DFT results

[PBEsol on HSE06 geometries] alpha-aluminium oxide [R-3c], V_{Al}-N_{O} pair, charge -3, spin 1/2, about C1 symmetry, nucleus: Al with 1 N at 1.83 Å and 5 O at 1.86 to 1.99 Å, 1.83 Å from the atom with the most spin: quadrupole coupling eQVzz/h of ²⁷Al = -10.9 MHz, net spin on the atom (in its Voronoi cell) = 0.004 electrons
[r²SCAN on HSE06 geometries] wurtzite aluminium nitride [P63mc], Ge_{N} center, charge 0, spin 1/2, about C1 symmetry, nucleus: Al with 3 N at 1.88 to 1.89 Å and 1 Ge at 2.26 Å, 2.26 Å from the atom with the most spin: quadrupole coupling eQVzz/h of ²⁷Al = 3.07 MHz, net spin on the atom (in its Voronoi cell) = 0.004 electrons
[PBEsol on HSE06 geometries] diamond cubic elemental silicon [Fd-3m], Cr_{i}-Al_{Si} pair, charge +1, spin 2, about Cs symmetry, nucleus: Al with 4 Si at 2.36 to 2.55 Å and 1 Cr at 2.48 Å, part of the defect, 2.48 Å from the atom with the most spin: quadrupole coupling eQVzz/h of ²⁷Al = -17.1 MHz, net spin on the atom (in its Voronoi cell) = 0.038 electrons
[PBEsol on HSE06 geometries] monoclinic hafnium zirconate [Pc], Al_{Zr} center, polar orthorhombic phase, Hf and Zr in alternate (001) planes, charge +1, spin 1, about C1 symmetry, nucleus: Al with 6 O at 1.90 to 2.03 Å, part of the defect, 1.95 Å from the atom with the most spin (remark: a lower, rearranged state exists): quadrupole coupling eQVzz/h of ²⁷Al = 5.77 MHz, net spin on the atom (in its Voronoi cell) = -0.011 electrons
[r²SCAN on HSE06 geometries] monoclinic hafnium dioxide, V_{O}-Al_{Hf} pair, charge 0, spin 1/2, on the O site with 3 Hf at a mean 2.08 Å, about C1 symmetry, nucleus: Al with 5 O at 1.84 to 2.05 Å, part of the defect, 4.31 Å from the atom with the most spin: quadrupole coupling eQVzz/h of ²⁷Al = 8.39 MHz, net spin on the atom (in its Voronoi cell) = 0.064 electrons
[DD-PBE0 on HSE06 geometries] rutile TiO2 [P42/mnm], Al on Ti's site, charge +1, spin 1, about Cs symmetry, nucleus: Al with 6 O at 1.87 to 1.95 Å, part of the defect, 1.95 Å from the atom with the most spin (remark: the sign means little, as η is near 1): quadrupole coupling eQVzz/h of ²⁷Al = -1.56 MHz